Computed values

LiInPu2Cl8 (P2/m) by r²SCAN+rVV10 -> magnetization M 0.0 μB per atom
Ba2MnRuO6 (C2/m) by r²SCAN+U -> magnetization M 0.1 μB per atom
K3Cr(PO4)2 (C2/m, No. 12) by r²SCAN+U -> magnetization M 0.0 μB per atom
Cs2Y2NpS6 (C2/m, No. 12) by r²SCAN+rVV10 -> magnetization M 0.0 μB per atom
AgCrF4 (P21/c, No. 14) by r²SCAN+U -> magnetization M 0.5 μB per atom
Hg3OsF6 (C2/m, No. 12) by r²SCAN+rVV10 -> magnetization M 0.0 μB per atom
Ti2NbIr (Ama2, No. 40) by r2SCAN -> magnetization M 0.0 μB per atom
CsGdSiS4 (P212121, No. 19) by r²SCAN+rVV10 -> magnetization M 0.0 μB per atom
Cr3NiB2 (Fmm2) by r2SCAN -> magnetization M 0.0 μB per atom
LiNp2F8 (C2/m, No. 12) by r2SCAN -> magnetization M 0.6 μB per atom
Na2AcPuO6 (P21/c, No. 14) by r2SCAN -> magnetization M 0.0 μB per atom
ScCoNiSn (F-43m, No. 216) by r2SCAN -> magnetization M 0.5 μB per atom
Ni4Pt4Cu5 (I4/m, No. 87) by r2SCAN -> magnetization M 0.3 μB per atom
TiVFe (Amm2) by r2SCAN -> magnetization M 0.0 μB per atom
AgCuO2 (P63/mmc, No. 194) by r²SCAN+U -> magnetization M 0.0 μB per atom
BaFe2(P2O7)F2 (Pmmn, No. 59) by r²SCAN+U -> magnetization M 0.0 μB per atom
PtNb8S20 (C2/m, No. 12) by r²SCAN+rVV10 -> magnetization M 0.0 μB per atom
KNa2ThF8 (I-4m2, No. 119) by r2SCAN -> magnetization M 0.1 μB per atom
Pd5Pt5Au2 (P-1, No. 2) by r2SCAN -> magnetization M 0.2 μB per atom
Gd6FeBi2 (P-62m, No. 189) by r²SCAN+rVV10 -> magnetization M 5.1 μB per atom
GdPdPtIn (P63mc, No. 186) by r2SCAN -> magnetization M 1.8 μB per atom
MnTeSe (P3m1, No. 156) by r²SCAN+rVV10 -> magnetization M 1.0 μB per atom
Cs2PaIBr5 (I4mm) by r²SCAN+rVV10 -> magnetization M 0.0 μB per atom
CrPd5Pt2 (Pbam, No. 55) by r2SCAN -> magnetization M 0.0 μB per atom
EuGe(BO3)2 (R-3) by r2SCAN -> magnetization M 0.0 μB per atom
Rb3BiPu2Se6 (C2/m, No. 12) by r²SCAN+rVV10 -> magnetization M 0.0 μB per atom
CsLu2F8 (Cmmm, No. 65) by r2SCAN -> magnetization M 0.0 μB per atom
Ta2WFe (Fm-3m, No. 225) by r2SCAN -> magnetization M 0.0 μB per atom
Ba5(O2)(PO4)3 (P63/m) by r2SCAN -> magnetization M 0.0 μB per atom
C26H30Cu2N4O10 (P-1) by r²SCAN+rVV10 -> magnetization M 0.0 μB per atom
Cs2K3OsO6 (C2/m, No. 12) by r2SCAN -> magnetization M 0.0 μB per atom
K3AcPu2O9 (C2, No. 5) by r²SCAN+U -> magnetization M 0.0 μB per atom